Simulation summary

RPBE ΔSCF on r²SCAN+rVV10 geometries predicts that a surface W atom (bonded to 10 W, and to C of the adsorbate; level with the adsorbate-free surface's top heavy atom; one of 2 alike) beside intact adsorbed benzaldehyde on uncovered (110) face of tungsten (coverage 0.88 per nm²) (remark: its lab check passed, but had no case like this) has a W 4f7/2 core-level binding energy (CLBE, Fermi-level reference, aligned to one measured peak) of 31.21 eV and a ΔBE(W 4f7/2) vs. the substrate peak of -0.18 eV.